compound; theory; W_sep [J/m^2]; shortest distance across the interface [Å]; work function of Nb3B2 minus that of Pd20Te7 [eV]
Nb3B2(100)/Pd20Te7(10-11) interface; r2SCAN+rVV10; 4.11; 2.11; -1.39